Simulation summary

| Compound | Space group | Case | Method | Remark | Result | measured |
|---|---|---|---|---|---|---|
| HfLa2SrO6 | R3, no. 146 | - | optB88-vdW | - | calculated widest gap near the Fermi level 4.209 eV; calculated gap between filled and empty levels 4.209 eV | - |
| PbMgF6 | R-3, no. 148 | Bi_Pb, on 1 of 4 sublattice sites | DD-RSH-CAM | doubtful | calculated widest gap near the Fermi level 4.307 eV | - |
| Al5In2P2As5 | Cm, no. 8 | - | DD-RSH-CAM | - | calculated widest gap near the Fermi level 1.777 eV; calculated gap between filled and empty levels 1.777 eV | - |
| Cu2NiSnO4 | P2/m | - | hybrid DFT (HSE06) | - | calculated widest gap near the Fermi level 2.012 eV; calculated gap between filled and empty levels 2.012 eV; largest spin moment on one atom 1.740 μB | - |
| SrNa2O2 | P-3m1, no. 164 | - | DSH | - | calculated widest gap near the Fermi level 6.070 eV; calculated gap between filled and empty levels 6.070 eV | - |
| PdTl2F6 | P-3m1 | In substituting for Tl, 1 in 6 | hybrid DFT (HSE06) | doubtful: two programs disagree under PBEsol | calculated widest gap near the Fermi level 2.709 eV; calculated gap between filled and empty levels 2.709 eV | - |
| hexagonal LaBr3 | P6_3/m, no. 176 | I_Br, on 1 of 18 sublattice sites | hybrid DFT (HSE06) | - | calculated widest gap near the Fermi level 4.360 eV; calculated gap between filled and empty levels 4.360 eV | undoped LaBr3 (P63/m): band gap = 5.3 eV |
| HgPo | P3_121, no. 152 | Cd_Hg, 3.7% Cd-doped | hybrid DFT (HSE06) | doubtful: the step to a band edge, which was taken from another method's bands, may not hold here | calculated widest gap near the Fermi level 0.540 eV; calculated gap between filled and empty levels 0.540 eV | - |